{"formula": "La2NiAgZn intermetallic", "sg": "P21/m", "case": "(001) facet, 20.7-Å-thick slab", "xc": "WC", "E_vac − EF [eV]": 2.4}